DFT results

compound	space group	theory	formation energy [eV atom⁻¹]
Ti$_2$MoAu	Ama2, No. 40	r²SCAN	-0.3
Cd5SSe3Te	R3m	r²SCAN	-0.7
InBSb$_2$	P-4m2, No. 115	PET-MAD-S 1.6 (machine-learned potential)	0.3
TiAl$_2$Si	I-4m2, No. 119	OFR2	-0.4